Cs₂Hg₂Br₂I₃Cl (Pm) / PBEsol / conduction-band effective mass 0.56 m₀
CsSrCO3F (P-6m2), -1% biaxial strain in the (11-20) plane / TASK / conduction-band effective mass 1.41 m₀
YbOCl (R-3m), -1% uniaxial strain along [11-20] / rev-vdW-DF2 / conduction-band effective mass 1.29 m₀
AgTaO₃ (Pm3̄m), fixed KTaO₃ cell / PBEsol / conduction-band effective mass 0.32 m₀
MgMnSe₂ (P4̄m2), +2% (001) biaxial strain / HSE06 / conduction-band effective mass 0.17 m₀
Ba₂SnO₄ (Fddd) / r2SCAN / conduction-band effective mass 0.43 m₀
BaPb₂Te₃ (P3̄m1) / GLLB-SC / conduction-band effective mass 0.22 m₀
BaMgPH (P4/nmm) / r2SCAN / conduction-band effective mass 0.64 m₀
Ba₂HgS₃ (Pnma) / HSE06 / conduction-band effective mass 0.31 m₀
Mg₃Zn₃S₂Se₄ (P3m1), under 1 GPa pressure / HSE06 / conduction-band effective mass 0.18 m₀
Be₂AsN₃ (Cmc2₁) / MVS / conduction-band effective mass 0.53 m₀
C₆H₆IP (P2₁/m), under 2 GPa pressure / LDA / conduction-band effective mass 1.05 m₀
C₁₀H₁₄MgN₄O₈ (P1̄), under 2 GPa pressure / OFR2 (remark: doubtful) / conduction-band effective mass 2.14 m₀
CuAgSb2O4 (P1) / PBEsol (remark: doubtful: it relaxed to a cell whose proportions differ from the given one's by over 8%) / conduction-band effective mass 0.54 m₀
C₈H₈Br₄ (P2₁/c), under 1.5 GPa pressure / r²SCAN+SOC (remark: doubtful) / conduction-band effective mass 2.17 m₀
Li₂Nb₂Se₃S (P3m1) / TASK / conduction-band effective mass 0.56 m₀
HfS3 (P21/m), +1.5% uniaxial strain along [100] / GLLB-SC / conduction-band effective mass 0.62 m₀
SnSiGeO₆ (P1), +0.8% (010) biaxial strain / r2SCAN / conduction-band effective mass 0.48 m₀
KBaAs (F4̄3m) / PBEsol / conduction-band effective mass 0.23 m₀
Zn₂MoO₄ (C2/c) / TASK (remark: doubtful: the cell may not be fully relaxed) / conduction-band effective mass 0.64 m₀
Ti₃Pt₂NiSi₃ (P3m1) / HSE06 / conduction-band effective mass 1.48 m₀
BaNb₂O₆ (Pmma), -1.2% (001) biaxial strain / r2SCAN / conduction-band effective mass 0.64 m₀
MgCdGe₂O₄ (Pmm2) / TASK (remark: doubtful) / conduction-band effective mass 1.20 m₀
Pb₂TiO₃F₂ (P4/nmm) / r2SCAN / conduction-band effective mass 0.92 m₀